Simulation summary

r2SCAN0 run on tetragonal SrHfSb2Te2 [P4mm], (100) in-plane biaxial strain of -2.25% finished: theoretical bandgap = 0.00 eV
optB88-vdW run on TiF2Br2 [Cmmm], +1.6% biaxial strain in the (010) plane finished: theoretical bandgap = 0.49 eV
PBEsol run on orthorhombic PdNiSi2 [Pmc2_1], (100) in-plane biaxial strain of +3% finished: theoretical bandgap = 0.00 eV
GFN1-xTB (tight binding) run on 2H-SiGe finished: theoretical bandgap = 0.46 eV; vs lab value: Si0.5Ge0.5 (alloy, amorphous): optical gap 1.45 eV (film, hydrogenated a-Si,Ge:H, about 50 at.% Ge, glow discharge, Tauc plot)
GW (G0W0@PBE) run on trigonal In4TeSeS2 [P3m1] finished: theoretical bandgap = 0.73 eV
rSCAN run on TaInPBr, sheet, on the lattice of TaInPI finished: theoretical bandgap = 0.00 eV
r2SCAN run on orthorhombic AlB3As4 [Imm2] finished: theoretical bandgap = 0.65 eV
PBE+rVV10L run on tetragonal Ba3ZrTi2O9 [P4/mmm], (100) in-plane biaxial strain of +3% finished: theoretical bandgap = 1.67 eV
PBE run on tetragonal HfZr2Ti2N5 [I4/mmm], (110) in-plane biaxial strain of +2.4% finished: theoretical bandgap = 0.00 eV
PBEsol run on rhombohedral TaNbCo4 [R-3m], AFM stacking of FM (11-20) layers finished: theoretical bandgap = 0.00 eV
PBE run on monoclinic Ga3P2As [Cc] finished: theoretical bandgap = 1.00 eV
PBEsol run on rhombohedral Zn3InGaO6 [R3m], external pressure of 12 GPa finished: theoretical bandgap = 1.16 eV; vs lab value: Zn3InGaO6 (amorphous): optical gap 2.95 eV (298 K, nominal target composition, film Zn content differs, Tauc plot)